Calculated properties

According to PET-OMat-S (machine-learned potential), L1₂-ordered AgPt3 (+0.8% axial strain in the [001] direction) has an E(ε) − E(0) of 0.308 meV per atom and a tension-positive uniaxial stress of 0.783 GPa.

At the DFT-PBEsol level, BaAl2O4 in P6322 (-0.75% uniaxial strain along [1-100]) shows an E(ε) − E(0) of 0.280 meV per atom and a tension-positive uniaxial stress of -0.813 GPa.